Simulation summary

We ran r2SCAN+rVV10//rev-vdW-DF2 on the SiF(ads) layer on C49-TiSi2(021) (Si-term., a < c < b) (1.36 nm² cell) (remark: not checked against measurements; the surface itself rearranges) and found that its average formation energy per adsorbate at a coverage of 5.9 nm⁻², relative to gas-phase HF, SiH4 and H2 is -1.51 eV, its average formation energy per adsorbate at a coverage of 7.4 nm⁻², relative to gas-phase HF, SiH4 and H2 is -1.47 eV and its average formation energy per adsorbate at a coverage of 9.6 nm⁻², relative to gas-phase HF, SiH4 and H2 is -1.40 eV.